Relaxed structures from a DFT study of these cases:
- solid Be4(NO3)6O; molecular crystal
- gaseous Be4(NO3)6O

They can include metastable forms, forms that only their symmetry keeps from distorting, and reference structures, such as a clean host or a free molecule. Many lattices were held, and may come from another functional.

The crystal (Be4(NO3)6O), relaxed in rev-vdW-DF2 with the lattice free:
{"group": "P3", "cell": {"a": 13.615, "c": 6.474}, "sites": [["Be", "1a", 0, 0, 0.1375], ["Be", "1b", "1/3", "2/3", 0.8258], ["Be", "1c", "2/3", "1/3", 0.003], ["Be", "3d", 0.1235, 0.0224, 0.4688], ["Be", "3d", 0.2036, 0.5843, 0.4952], ["Be", "3d", 0.5422, 0.3061, 0.672], ["N", "3d", 0.0376, 0.8256, 0.6544], ["N", "3d", 0.1178, 0.5477, 0.8603], ["N", "3d", 0.194, 0.7476, 0.308], ["N", "3d", 0.1952, 0.0161, 0.1009], ["N", "3d", 0.4644, 0.2989, 0.0385], ["N", "3d", 0.5032, 0.1238, 0.4757], ["O", "1a", 0, 0, 0.3909], ["O", "1b", "1/3", "2/3", 0.5747], ["O", "1c", "2/3", "1/3", 0.7517], ["O", "3d", 0.0322, 0.5078, 0.9624], ["O", "3d", 0.0348, 0.1241, 0.0384], ["O", "3d", 0.0511, 0.7562, 0.7476], ["O", "3d", 0.0915, 0.2132, 0.5569], ["O", "3d", 0.1221, 0.5029, 0.6854], ["O", "3d", 0.141, 0.7814, 0.2103], ["O", "3d", 0.1424, 0.6551, 0.4158], ["O", "3d", 0.1804, 0.1195, 0.65], ["O", "3d", 0.1965, 0.5011, 0.3064], ["O", "3d", 0.2105, 0.6377, 0.9237], ["O", "3d", 0.2175, 0.0648, 0.2809], ["O", "3d", 0.2684, 0.0179, 0.9936], ["O", "3d", 0.3874, 0.288, 0.1464], ["O", "3d", 0.4415, 0.0448, 0.3664], ["O", "3d", 0.4463, 0.2532, 0.8558], ["O", "3d", 0.4931, 0.214, 0.4834], ["O", "3d", 0.54, 0.4187, 0.5876], ["O", "3d", 0.5697, 0.357, 0.102]]}

A free molecule (4 Be, 6 N and 19 O atoms), relaxed in rev-vdW-DF2:
29
pbc="F F F"
O 3.276 2.269 1.76
O -2.81 1.987 2.67
O 0.588 -3.143 2.958
O -0.588 3.143 -2.958
O 2.81 -1.987 -2.67
O -3.276 -2.269 -1.76
O 1.131 2.041 1.39
O 2.591 0.537 0.61
O -1.456 2.085 0.954
O 1.368 -1.409 1.876
O 0.216 2.506 -1.025
O 2.022 -1.693 -0.65
O -1.737 0.173 2.08
O -0.701 -2.163 1.486
O -0.883 1.066 -2.337
O 1.172 -0.565 -2.384
O -2.49 -1.08 -0.099
O -1.233 -1.498 -1.901
N 2.369 1.641 1.273
N -2.032 1.437 1.931
N 0.425 -2.273 2.139
N -0.425 2.273 -2.139
N 2.032 -1.437 -1.931
N -2.369 -1.641 -1.273
Be -0.026 1.594 0.317
Be 1.438 -0.617 0.441
Be -1.185 -0.738 0.833
Be -0.227 -0.24 -1.592
O 0 0 0
